First-principles data

formula & symmetry & method & remark & result \\
\hline
VFeRh2 & P4/mmm, tetragonal & r2SCAN meta-GGA & metallic, and in good metals electrons carry most of the heat & bulk over shear modulus 2.10; longitudinal sound speed 6.00 km/s; transverse sound speed 3.24 km/s; mean sound speed 3.62 km/s; Debye temperature 454 K; minimum lattice thermal conductivity 1.2 W/(m K) \\
YCu2Zn & Pnma, orthorhombic & r2SCAN meta-GGA & - & plasma frequency 4.21 eV; rms Fermi velocity 5.01 ×10⁵ m/s; resistivity times mean free path 14.8 ×10⁻¹⁶ Ω m²; lowest plasma frequency 2.56 eV; highest plasma frequency 5.11 eV; resistivity times mean free path along best axis 10.2 ×10⁻¹⁶ Ω m² \\
LaAl2Ge2 & I4/mmm, tetragonal & r2SCAN meta-GGA & - & resistivity times mean free path along worst axis 20.8 ×10⁻¹⁶ Ω m² \\
LaPdAl2 & Cmcm, orthorhombic & r2SCAN meta-GGA & - & interband ε2 (3 eV) 9.7; interband ε2 (5 eV) 8.3 \\